Computed values

Q: What does r2SCAN with the gap of HSE06, with independent particles give for DyBiSbAsSe6 (P21/m) (gap: HSE06, wavelength: 365, period: 100, width: 30, height: 120)?
A: The film's refractive index n at 365 nm is 3.98 and the film's extinction coefficient k at 365 nm is 2.45.

Q: What does HSEsol give for Al3BC (#62)?
A: The formation energy is -0.2 eV/atom.

Q: What does r2SCAN+rVV10 give for the (001) surface of CuHg2GaTe4 (P-42m)?
A: The surface energy is 0.3 J/m2.

Q: What does r²SCAN give for GdTa3O6 (#182)?
A: The shear modulus is 111 GPa and the Young's modulus is 275 GPa.

Q: What does r2SCAN+rVV10 give for KSn2Br5 (I4/mcm)?
A: The volume is 31 Å³/atom.

Q: What does r²SCAN give for Pd6SiSb2 (#189)?
A: The density is 10.21 g/cm³, the energy above competing phases is -4 meV/atom, the cohesive energy is 4.35 eV/atom and the states at Fermi level is 0.44 per eV per atom.

Task: estimate the r2SCAN+DMFT at 600 K with a fixed double counting result for CoGa (R-3).
Answer: resistivity's change with a tenth of the assumed scattering rate 33 % and paramagnet's electronic thermal conductivity at 600 K by DMFT 13.2 W/(m K)

Task: estimate the r²SCAN result for the (010) surface of CsTlZrTe2Se (#14).
Answer: surface energy 0.1 J/m2

Q: What does r²SCAN give for CuPt-type In0.5Al0.5P?
A: The volume is 23 Å³/atom.

Task: estimate the HSE06+D3 result for Si2As (#148).
Answer: formation energy 0.1 eV/atom

Q: What does r2SCAN+U give for V2O3 (#15)?
A: The density is 4.91 g/cm³ and the energy above competing phases is -47 meV/atom.
Experimentally, V2O3 (corundum, R-3c) has a density of 4.87 g/cm³ (given as specific gravity).

Q: What does HSE06 with spin-orbit coupling give for PtGeTe (P213)?
A: The excess of the least direct gap over the band gap by HSE06 with spin-orbit coupling is 0.31 eV and the narrowing of HSE06's band gap by spin-orbit coupling is -0.01 eV.

Q: What does r2SCAN+rVV10 give for MgNb2O4 (Pnnm)?
A: The bulk modulus is 182 GPa.

Q: What does r²SCAN give for beta-PbO2 (#136)?
A: The density is 9.35 g/cm³, the energy above competing phases is -38 meV/atom, the cohesive energy is 3.76 eV/atom and the states at Fermi level is 0.05 per eV per atom.
In the lab, it shows a density of 9.64 g/cm³ (plattnerite) and a cohesive energy of 232 kcal/mol.

Task: estimate the r2SCANh result for Ni4In7SnO16 (#10).
Answer: formation energy -1.7 eV/atom

Q: What does AMSET (on r2SCAN's bands) give for t-ZrO2?
A: The mobility of electrons in the photodiode is 31.6 cm²/(V s) and the mobility of holes in the photodiode is 8.3 cm²/(V s).

Q: What does a fit to the RPA's screening (on r2SCAN's bands) give for AlAsO4 (Cmmm)?
A: The inverse range of the screening is 1.51 Å⁻¹.

Task: estimate the r2SCAN+rVV10 result for GeSbS (#17).
Answer: formation energy -0.2 eV/atom

Task: estimate the HSE result for YAlN2 (#152).
Answer: calculated band gap 4.5 eV

Q: What does r²SCAN give for MgSc2AlZr2N6 (#12)?
A: The bulk modulus is 222 GPa.

Task: estimate the Slack's formula on r2SCAN's elastic constants result for ordered Ga0.25Al0.75As (#215).
Answer: lattice thermal conductivity at 300 K by Slack's formula 11.0 W/(m K)

Task: estimate the r²SCAN result for ZrNb13N (#123).
Answer: formation energy -0.2 eV/atom

Task: estimate the r²SCAN result for Pb3Sb4O9 (#146) (temperature: 300).
Answer: lattice thermal conductivity in its best direction at 300 K by the Boltzmann equation in r2SCAN 0.64 W/(m K), mean lattice thermal conductivity with one isotope of each element at 300 K by the Boltzmann equation in r2SCAN 0.63 W/(m K), share of the heat-carrying phonons' scattering that is by four-phonon collisions at 300 K by the Boltzmann equation in r2SCAN 22.3 %, free path beyond which half of the heat is carried at 300 K by the Boltzmann equation in r2SCAN 7.6 nm, lattice thermal conductivity along a at 300 K by the Boltzmann equation in r2SCAN 0.64 W/(m K) and lattice thermal conductivity along b at 300 K by the Boltzmann equation in r2SCAN 0.64 W/(m K)

Task: estimate the HSE result for double perovskite La2MgGeO6.
Answer: magnetic moment 0.0 μB/atom